Simulation summary

Within optB88-vdW//rev-vdW-DF2, HI adsorbed on Mo(321) already carrying 6.3 I adatoms per square nanometre (1.11 nm² cell) (remark: the same calculation in rev-vdW-DF2 missed its lab check on clean surfaces; an adsorbed state may be short-lived) is found to have an E_ads (negative if bound) of -0.52 eV and a change in adsorption energy relative to the clean surface (positive = weaker binding) of 0.43 eV.
CoCp2 adsorbed on amorphous HfO2 with 6.7 F per nm² (coverage 0.84 per nm², intact) was studied in HSE06-D3//r2SCAN+rVV10 (remark: not checked against measurements; one small patch, and a learned potential made the glass; the surface is metastable, as it has a lower form), where its adsorption energy E_ads (negative = exothermic) equals -1.27 eV.
ZnEt2 adsorbed on graphite(0001) (coverage 0.77 per nm², intact) was studied in r2SCAN+rVV10 (remark: not checked against measurements), where its adsorption energy E_ads (negative = exothermic) equals -0.56 eV.
CH₃CH₂I adsorbed on Ru(0001) with a precoverage of 4.9 C₂H₅ nm⁻² (1.02 nm² cell) was studied in r2SCAN+rVV10//rev-vdW-DF2 (remark: the same calculation in rev-vdW-DF2 missed its lab check on clean surfaces; the layer has a lower arrangement that the search missed; the search may have missed a lower arrangement of the layer), where its E_ads (negative if bound) equals -1.03 eV and its change in adsorption energy relative to the clean surface (positive = weaker binding) equals 0.61 eV.
Within HSE06-D3//r2SCAN+rVV10, HBr adsorbed on GaN(101̄0), with one F on each top Ga and one H on each top N (coverage 1.01 per nm², intact) (remark: not checked against measurements) is found to have an adsorption energy E_ads (negative = exothermic) of -0.51 eV.
Within RPBE//rev-vdW-DF2, Si2H6 adsorbed on Ni/Si-terminated NiSi(111) precovered with 0.6 iPr-dad per nm² (1.54 nm² cell, iPr-dad: 1,4-diisopropyl-1,4-diazabutadiene) (remark: the same calculation in rev-vdW-DF2 missed its lab check on clean surfaces; an adsorbed state may be short-lived) is found to have an E_ads (negative if bound) of 0.43 eV.
Within r2SCAN+rVV10, SiH3(NMe2) adsorbed on fluorinated anatase TiO2(001), with 4.7 terminal F per nm² (coverage 0.78 per nm², intact) (remark: not checked against measurements; the real surface's reconstruction is left out) is found to have an adsorption energy E_ads (negative = exothermic) of -1.43 eV.
Within r2SCAN+rVV10//rev-vdW-DF2, adsorbed AlH(CH₃)₂ on the aluminum-terminated (100) surface of RuAl already bearing 6.5 CH₃ per square nanometer (1.07 nm² cell) (remark: the same calculation in rev-vdW-DF2 missed its lab check on clean surfaces) is found to have an E_ads (negative if bound) of -1.59 eV and a change in adsorption energy relative to the clean surface (positive = weaker binding) of 0.65 eV.
Within rev-vdW-DF2, H₂O₂ on clean Pt(111) (coverage 0.94 per nm², intact) (remark: the same calculation in r2SCAN+rVV10 missed its lab check; at best metastable, as a reacted form is lower in r2SCAN+rVV10) is found to have an adsorption energy E_ads (negative = exothermic) of -0.49 eV.
Si3H8 adsorbed on Ru/Si-terminated CsCl-type RuSi(110) precovered with 3.1 PF3 per nm² (0.97 nm² cell) was studied in r2SCAN+rVV10//rev-vdW-DF2 (remark: the same calculation in rev-vdW-DF2 missed its lab check on clean surfaces; an adsorbate has partly split; it may split as it lands), where its E_ads (negative if bound) equals -2.61 eV and its change in adsorption energy relative to the clean surface (positive = weaker binding) equals 1.62 eV.
Rh(C₂H₄)₂(acac) adsorbed on the (211) facet of rhodium precovered with 7.9 NH per square nanometre (1.78 nm² cell, acac: acetylacetonate) was studied in RPBE//rev-vdW-DF2 (remark: the same calculation in rev-vdW-DF2 missed its lab check on clean surfaces), where its E_ads (negative if bound) equals 0.49 eV.
GaEt3 adsorbed on fluorinated bixbyite In2O3(111), with 3.4 bridging F per nm² (coverage 0.56 per nm², intact) was studied in HSE06-D3//r2SCAN+rVV10 (remark: not checked against measurements; at best metastable, as a reacted form is lower in r2SCAN+rVV10), where its adsorption energy E_ads (negative = exothermic) equals -1.45 eV.